DFT results

Within r2SCAN+rVV10, Mg2ScNbO6 [R3] is found to have a magnetic moment per atom of 0.00 μB/atom. Within r2SCAN+rVV10, YSeBr [Pmmn] is found to have a ΔHf of -2.17 eV atom⁻¹.